DFT results

Crystal & Space group & System & Functional & Remark & Result \\
\hline
zinc blende Zn0.67Mg0.33O with Zr on 4.17% of the cation sites and compensating vacancies on 4.17% of the cation sites & - & stress-free, one quasi-random Zn28Mg16Zr2O48 cell & HSE06 on r²SCAN+rVV10 geometries & this method missed its lab check & calculated band-gap energy (counting any defect levels) 2.89 eV \\
a single Cu adatom on monolayer h-BN under 1.5% of biaxial tension & - & - & HSE06+D3(BJ)//r²SCAN+rVV10 & the same calculation in r2SCAN+rVV10 missed its lab check on metal adatoms & adatom adsorption energy, E$_{ads}$ = E(slab+atom) − E(slab) − E(atom) -0.259 eV \\
hydroxylated monoclinic ZrO$_{2}$(001) slab carrying 7.5 bridging OH groups per square nanometer & - & band of the bend of OH bonded to two Zr (the 2nd highest in wavenumber of 4 such; 4 modes per cell), slab model with a cell area of 1.1 nm² & HSE06-D3(BJ) & such values missed their lab check in r2SCAN+rVV10 & harmonic vibrational frequency (intensity-weighted average) 700 1/cm \\
N$_{2}$O adsorbed on Ru(0001) with a precoverage of 2.9 CH$_{2}$CHCH$_{2}$ nm⁻² & - & periodic surface cell of 1.02 square nanometres & optB88-vdW//rev-vdW-DF2 & the same calculation in rev-vdW-DF2 missed its lab check on clean surfaces & adsorbate binding energy (negative = attractive) -1.52 eV \\
bare rutile SnO2(110) & - & ordered monolayer of the phosphonic acid C12H24F3O3P (R-PO(OH)2 → RPO3H* + H*, R = 12,12,12-trifluorododecyl, H* on a surface anion) & rev-vdW-DF2 & not checked against measurements; sensitive to the slab's thickness; a small difference, which magnifies errors; at one density or more, a proton has passed between the heads, so the equation gives their average form; at one density or more, protons moved, so the layer isn't quite the equation's product & ΔE per added molecule (2.33 → 3.11 molecules/nm², ΔE < 0 favorable) -3.0 eV \\
Si(001)(2×1)-H & - & band of the bend of SnH bonded to three Si (2 modes per cell) at the reacting site before the step H* + H* → H2(g) (at neighbouring atoms of two dimers in one row (Si-H and Sn-H)), slab model with a cell area of 2.4 nm² & rev-vdW-DF2 & - & harmonic vibrational frequency (intensity-weighted average) 428 1/cm \\
wurtzite-structure AlN containing 16.7 at.% beryllium and 16.7 at.% titanium relative to total cations & - & zero external stress, single Al$_{32}$Be$_{8}$Ti$_{8}$N$_{48}$ SQS cell, concerted ferroelectric switching via layered hexagonal geometry & DFT-r2SCAN & the same calculation in r2SCAN+rVV10 missed its lab check; real films switch at far lower fields & ideal coercive field from the steepest point of the switching energy profile, forward 17.6 MV/cm; intrinsic coercive field for backward switching, from the steepest slope of the energy path 17.5 MV/cm \\
amorphous In-Ga-O with In:Ga = 1:2 & - & Ga atom (bonded to 4 O; 3.59 Å from the defect) at an O vacancy (charge +2; the missing O was bonded to 1 In and 2 Ga; nearest metals In at 2.4 Å, Ga at 2.5 Å, Ga at 2.6 Å, Ga at 2.8 Å and Ga at 3.2 Å) & LAK on r²SCAN geometries & such values missed their lab check; a learned potential made the glass; includes a lasting rearrangement of the glass & ⁷¹Ga quadrupolar coupling constant C_Q 18.7 MHz \\
a free-standing (010) film of 2 cation layers cut from polar orthorhombic (Pca21) Hf0.5Zr0.5O2 & - & polar axis c, Hf and Zr in alternate planes, in-plane lattice relaxed, with areas as cut, bare & PBEsol on r²SCAN+rVV10 geometries & not checked against measurements; the film left that phase as it relaxed, and what it became depends on the search & slab energy in excess of the bulk crystal divided by the total area of both surfaces 0.732 J m⁻²; E − E(bulk monoclinic P21/c) 662.2 meV per cation \\
zinc-blende InP & F-43m & O on P's site next to interstitial H, charge +2, Cs symmetry & HSE06 at r²SCAN's lattice & the structure may be metastable in r2SCAN & O–H bond length at the defect (64-site supercell, single k-point) 0.968 Å \\
molybdenum monocarbide & P$\bar{6}$m2 & vacancy-assisted Mg migration, substitutional on the Mo site, paired with V_Mo & PBEsol on r²SCAN geometries & not checked against measurements & binding energy of the solute–vacancy pair (positive values mean binding) 0.56 eV \\
rutile MgF2 & P42/mnm & interstitial Ru & DFT-r2SCAN & - & nearest-neighbor Ru-F distance (charge state -2) 2.32 Å \\
moly disilicide & I4/mmm & diffusion of interstitial O, direction of maximum diffusivity, lying in (001), in 1 bar H$_{2}$O + 1 bar H$_{2}$, extrapolated from the dilute limit ignoring compound formation & RPBE + harmonic transition-state theory on rescaled r²SCAN geometries and vibrations & not checked against measurements & log10 permeability in atoms/(m·s) at 100 °C -39.8; log10 permeability in atoms/(m·s) at 400 °C -12.8; log10 permeability in atoms/(m·s) at 800 °C -0.1 \\
hydroxylated α-Al$_{2}$O$_{3}$ (0001) with a bridging OH density of 15.3 nm⁻² & - & reaction O-H* + (O)2Ta(NMe2)3* → (O)3Ta(NMe2)2* + HNMe2 (later ligand exchange; following O-H* + Ta(NMe2)5 → O-Ta(NMe2)4* + HNMe2 and then O-H* + O-Ta(NMe2)4* → (O)2Ta(NMe2)3* + HNMe2; the grafted Ta is bonded to two O and one OH of the surface), computational cell spanning 1.37 nm^2 & transition-state theory on HSE06-D3(BJ)//r²SCAN+rVV10 & r2SCAN+rVV10 missed its lab check on barriers; the products lie above the transition state & log₁₀(k/s⁻¹) for barrier crossing at 100 °C 7.6; log₁₀(k/s⁻¹) for barrier crossing at 200 °C 8.6; log₁₀(k/s⁻¹) for barrier crossing at 300 °C 9.3; log₁₀(k/s⁻¹) for barrier crossing at 400 °C 9.8 \\
4H-carborundum & - & pair made of a C vacancy and Sc substituting for Si, 4H polytype, charge -2, spin 1/2, on the hexagonal site of C and the quasi-cubic site of Si, about Cs symmetry, nucleus: Si with 3 C at 1.90 to 1.95 Å, 2.73 Å from the atom with the most spin, mean of 2 alike & DFT-HSE06 & - & integrated spin magnetization in the atom's Voronoi volume 0.208 electrons; N$_{s}$↑ − N$_{s}$↓ in the atom's PAW sphere 0.030 electrons; spin-up minus spin-down p occupation in the atom's PAW sphere 0.072 electrons; atomic d spin population ρ$_{d}$ (PAW sphere) 0.005 electrons \\
the reaction Cu(hfac)(vtms)* → Cu(CF3C(O)CC(CF3)O)(vtms)* + H* on Cu(111) & - & hfac: hexafluoroacetylacetonate, vtms: vinyltrimethylsilane, SiC5H12 & r²SCAN+rVV10//rev-vdW-DF2 & the same calculation in rev-vdW-DF2 missed its lab check & activation energy from the adsorbed reactant 2.02 eV; transition-state energy referenced to the vapour-phase reactant 0.33 eV \\